Computed values

When a substitutional Bi impurity at the Ge site in GeSiO₄ (C222₁) (1 in 4) is calculated with DFT-r2SCAN, the total spin magnetic moment of the cell is 1 μ_B and the largest local magnetic moment (spin contribution) is 0.259 μ_B.